First-principles data

Ba3Al2Ge2 (Immm), r2SCAN structure, axes a < b < c by LAK -> ballistic conductance per area (across the (001) plane) 0.0454 ×10¹⁵ S/m², ballistic conductance per area (across the (100) plane) 0.226 ×10¹⁵ S/m², ballistic conductance per area (across the (010) plane) 0.155 ×10¹⁵ S/m², ballistic conductance per area (across the (110) plane) 0.212 ×10¹⁵ S/m², ballistic conductance per area (across the (101) plane) 0.221 ×10¹⁵ S/m², ballistic conductance per area (across the (011) plane) 0.151 ×10¹⁵ S/m²
Y2Ni2In (Cmmm, orthorhombic), geometry optimized at the r²SCAN level, axis convention c < a < b by r2SCAN + spin-orbit coupling -> ballistic conductance per area (across the (001) plane) 0.501 ×10¹⁵ S/m², ballistic conductance per area (across the (100) plane) 0.584 ×10¹⁵ S/m², ballistic conductance per area (across the (010) plane) 0.275 ×10¹⁵ S/m², ballistic conductance per area (across the (110) plane) 0.582 ×10¹⁵ S/m², ballistic conductance per area (across the (101) plane) 0.624 ×10¹⁵ S/m², ballistic conductance per area (across the (011) plane) 0.502 ×10¹⁵ S/m²
YRuB2 (Pnma, orthorhombic), after r2SCAN structural relaxation, unit cell with b < a < c by LAK -> ballistic conductance per area (across the (111) plane) 0.347 ×10¹⁵ S/m²
LuPt2Si (Pnma), r2SCAN structure, axes c < b < a by HSE -> ballistic conductance per area (across the (001) plane) 0.367 ×10¹⁵ S/m², ballistic conductance per area (across the (100) plane) 0.233 ×10¹⁵ S/m², ballistic conductance per area (across the (010) plane) 0.391 ×10¹⁵ S/m², ballistic conductance per area (across the (110) plane) 0.309 ×10¹⁵ S/m², ballistic conductance per area (across the (101) plane) 0.323 ×10¹⁵ S/m², ballistic conductance per area (across the (011) plane) 0.344 ×10¹⁵ S/m²
filled β-Mn-type Mo3Ni2N, cell and coordinates from the r²SCAN meta-GGA by GGA-PBEsol -> ballistic conductance per area (across the (001) plane) 0.203 ×10¹⁵ S/m², ballistic conductance per area (across the (110) plane) 0.188 ×10¹⁵ S/m², ballistic conductance per area (across the (111) plane) 0.196 ×10¹⁵ S/m²
Ru2Al3 (I4/mmm, tetragonal) by r²SCAN (remark: not checked against measurements) -> ballistic conductance per area (across the (001) plane) 0.285 ×10¹⁵ S/m², ballistic conductance per area (across the (100) plane) 0.487 ×10¹⁵ S/m², ballistic conductance per area (across the (110) plane) 0.514 ×10¹⁵ S/m², ballistic conductance per area (across the (101) plane) 0.480 ×10¹⁵ S/m², ballistic conductance per area (across the (111) plane) 0.511 ×10¹⁵ S/m², ballistic conductance per area (mean over all planes) 0.442 ×10¹⁵ S/m²
CrB-type YGe (Cmcm, orthorhombic), geometry optimized at the r²SCAN level, axis convention c < a < b by r2SCAN + spin-orbit coupling -> ballistic conductance per area (across the (001) plane) 0.678 ×10¹⁵ S/m², ballistic conductance per area (across the (100) plane) 0.172 ×10¹⁵ S/m², ballistic conductance per area (across the (010) plane) 0.272 ×10¹⁵ S/m², ballistic conductance per area (across the (110) plane) 0.196 ×10¹⁵ S/m², ballistic conductance per area (across the (101) plane) 0.509 ×10¹⁵ S/m², ballistic conductance per area (across the (011) plane) 0.640 ×10¹⁵ S/m²
YPd (Cmcm, orthorhombic), r2SCAN cell and atomic positions, with b > c > a by r2SCAN + spin-orbit coupling -> ballistic conductance per area (across the (111) plane) 0.663 ×10¹⁵ S/m²
Hf2Al (I4/mcm, tetragonal), cell and coordinates from the r²SCAN meta-GGA by HSE -> ballistic conductance per area (across the (001) plane) 0.702 ×10¹⁵ S/m², ballistic conductance per area (across the (100) plane) 0.398 ×10¹⁵ S/m², ballistic conductance per area (across the (110) plane) 0.394 ×10¹⁵ S/m², ballistic conductance per area (across the (101) plane) 0.635 ×10¹⁵ S/m², ballistic conductance per area (across the (111) plane) 0.584 ×10¹⁵ S/m²
Pt5Ga3 (Cmmm, orthorhombic), geometry optimized at the r²SCAN level, axis convention c < a < b by LAK (remark: the lattice has imaginary phonons at 295 K in one or more functionals) -> ballistic conductance per area (across the (111) plane) 0.528 ×10¹⁵ S/m²
ScNiGa2 (Cmcm), r2SCAN structure, axes a < c < b by LAK -> ballistic conductance per area (across the (111) plane) 0.537 ×10¹⁵ S/m²
Ag3Sb (Pmmn, orthorhombic), r2SCAN cell and atomic positions, with b > c > a by LAK -> ballistic conductance per area (across the (001) plane) 0.143 ×10¹⁵ S/m², ballistic conductance per area (across the (100) plane) 0.193 ×10¹⁵ S/m², ballistic conductance per area (across the (010) plane) 0.153 ×10¹⁵ S/m², ballistic conductance per area (across the (110) plane) 0.186 ×10¹⁵ S/m², ballistic conductance per area (across the (101) plane) 0.180 ×10¹⁵ S/m², ballistic conductance per area (across the (011) plane) 0.155 ×10¹⁵ S/m²
Nb7Ru6B8 (P6/m), r2SCAN structure by HSE -> ballistic conductance per area (across the (0001) plane) 0.465 ×10¹⁵ S/m², ballistic conductance per area (across the (10-10) plane) 0.186 ×10¹⁵ S/m², ballistic conductance per area (across the (11-20) plane) 0.183 ×10¹⁵ S/m², ballistic conductance per area (across the (10-11) plane) 0.445 ×10¹⁵ S/m²
MgAlSi (Pnma) by r2SCAN + spin-orbit coupling (remark: not checked against measurements) -> ballistic conductance per area (across the (111) plane) 0.565 ×10¹⁵ S/m², ballistic conductance per area (mean over all planes) 0.506 ×10¹⁵ S/m²
full-Heusler Ni2ZrIn, cell and coordinates from the r²SCAN meta-GGA by r2SCAN + spin-orbit coupling -> ballistic conductance per area (across the (001) plane) 0.642 ×10¹⁵ S/m², ballistic conductance per area (across the (110) plane) 0.697 ×10¹⁵ S/m², ballistic conductance per area (across the (111) plane) 0.748 ×10¹⁵ S/m²
Ru2Si (Pnma, orthorhombic) by r2SCAN + spin-orbit coupling (remark: not checked against measurements) -> ballistic conductance per area (across the (111) plane) 0.611 ×10¹⁵ S/m², ballistic conductance per area (mean over all planes) 0.571 ×10¹⁵ S/m²
CsCl-type ScAl, cell and coordinates from the r²SCAN meta-GGA by LAK -> ballistic conductance per area (across the (001) plane) 0.369 ×10¹⁵ S/m², ballistic conductance per area (across the (110) plane) 0.376 ×10¹⁵ S/m², ballistic conductance per area (across the (111) plane) 0.370 ×10¹⁵ S/m²
ScOs3B4 (Cmcm), r2SCAN structure, axes a < c < b by HSE -> ballistic conductance per area (across the (111) plane) 0.271 ×10¹⁵ S/m²
V2C (Pbcn), r2SCAN structure, axes a < c < b by r²SCAN -> ballistic conductance per area (across the (111) plane) 0.391 ×10¹⁵ S/m²
YPt2In (P63/mmc, hexagonal), cell and coordinates from the r²SCAN meta-GGA by GGA-PBEsol -> ballistic conductance per area (across the (0001) plane) 0.448 ×10¹⁵ S/m², ballistic conductance per area (across the (10-10) plane) 0.589 ×10¹⁵ S/m², ballistic conductance per area (across the (11-20) plane) 0.578 ×10¹⁵ S/m², ballistic conductance per area (across the (10-11) plane) 0.578 ×10¹⁵ S/m²
NiAs-type PtSb, cell and coordinates from the r²SCAN meta-GGA by r²SCAN -> ballistic conductance per area (across the (0001) plane) 0.722 ×10¹⁵ S/m², ballistic conductance per area (across the (10-10) plane) 0.697 ×10¹⁵ S/m², ballistic conductance per area (across the (11-20) plane) 0.707 ×10¹⁵ S/m², ballistic conductance per area (across the (10-11) plane) 0.694 ×10¹⁵ S/m²
Ni3Sn (Pmmn, orthorhombic), r2SCAN cell and atomic positions, with b > c > a by r2SCAN + spin-orbit coupling -> ballistic conductance per area (across the (001) plane) 0.748 ×10¹⁵ S/m², ballistic conductance per area (across the (100) plane) 0.754 ×10¹⁵ S/m², ballistic conductance per area (across the (010) plane) 0.654 ×10¹⁵ S/m², ballistic conductance per area (across the (110) plane) 0.749 ×10¹⁵ S/m², ballistic conductance per area (across the (101) plane) 0.804 ×10¹⁵ S/m², ballistic conductance per area (across the (011) plane) 0.693 ×10¹⁵ S/m²
HfSiTe (P4/nmm, tetragonal), cell and coordinates from the r²SCAN meta-GGA by LAK (remark: without dispersion, so weakly bound layers or chains may lie too far apart) -> ballistic conductance per area (across the (001) plane) 0.0593 ×10¹⁵ S/m², ballistic conductance per area (across the (100) plane) 0.339 ×10¹⁵ S/m², ballistic conductance per area (across the (110) plane) 0.318 ×10¹⁵ S/m², ballistic conductance per area (across the (101) plane) 0.320 ×10¹⁵ S/m², ballistic conductance per area (across the (111) plane) 0.309 ×10¹⁵ S/m²
HfGa (Pbcm, orthorhombic), r2SCAN-optimized geometry, lattice parameters a > b > c by r²SCAN -> ballistic conductance per area (across the (001) plane) 0.342 ×10¹⁵ S/m², ballistic conductance per area (across the (100) plane) 0.114 ×10¹⁵ S/m², ballistic conductance per area (across the (010) plane) 0.247 ×10¹⁵ S/m², ballistic conductance per area (across the (110) plane) 0.207 ×10¹⁵ S/m², ballistic conductance per area (across the (101) plane) 0.308 ×10¹⁵ S/m², ballistic conductance per area (across the (011) plane) 0.319 ×10¹⁵ S/m²
NaCl-type InTe, cell and coordinates from the r²SCAN meta-GGA by GGA-PBEsol (remark: without dispersion, so weakly bound layers or chains may lie too far apart) -> ballistic conductance per area (across the (001) plane) 0.563 ×10¹⁵ S/m², ballistic conductance per area (across the (110) plane) 0.637 ×10¹⁵ S/m², ballistic conductance per area (across the (111) plane) 0.662 ×10¹⁵ S/m²
Pt3Ga7 (Im-3m), r2SCAN structure by r²SCAN -> ballistic conductance per area (across the (001) plane) 0.448 ×10¹⁵ S/m², ballistic conductance per area (across the (110) plane) 0.418 ×10¹⁵ S/m², ballistic conductance per area (across the (111) plane) 0.422 ×10¹⁵ S/m²
Ga (Cmce), r2SCAN structure, axes a < c < b by r2SCAN + spin-orbit coupling -> ballistic conductance per area (across the (111) plane) 0.440 ×10¹⁵ S/m²
L10 CuAu (P4/mmm) by TASK (remark: not checked against measurements; the lattice has imaginary phonons at 295 K in one or more functionals) -> ballistic conductance per area (across the (001) plane) 0.864 ×10¹⁵ S/m², ballistic conductance per area (across the (100) plane) 1.02 ×10¹⁵ S/m², ballistic conductance per area (across the (110) plane) 0.970 ×10¹⁵ S/m², ballistic conductance per area (across the (101) plane) 0.930 ×10¹⁵ S/m², ballistic conductance per area (across the (111) plane) 0.982 ×10¹⁵ S/m², ballistic conductance per area (mean over all planes) 0.955 ×10¹⁵ S/m²
Li4La3Ge4 (Immm, orthorhombic), structure optimized with r2SCAN, axes chosen so that c > b > a by r2SCAN + spin-orbit coupling -> ballistic conductance per area (across the (111) plane) 0.243 ×10¹⁵ S/m²
PdSn4 (Ccce, orthorhombic), geometry optimized at the r²SCAN level, axis convention c < a < b by r²SCAN -> ballistic conductance per area (across the (111) plane) 0.396 ×10¹⁵ S/m²
CaIn2 (P63/mmc, hexagonal), cell and coordinates from the r²SCAN meta-GGA by HSE -> ballistic conductance per area (across the (0001) plane) 0.0700 ×10¹⁵ S/m², ballistic conductance per area (across the (10-10) plane) 0.116 ×10¹⁵ S/m², ballistic conductance per area (across the (11-20) plane) 0.118 ×10¹⁵ S/m², ballistic conductance per area (across the (10-11) plane) 0.109 ×10¹⁵ S/m²
CrB-type HfAl (Cmcm), r2SCAN structure, axes a < c < b by r²SCAN -> ballistic conductance per area (across the (111) plane) 0.730 ×10¹⁵ S/m²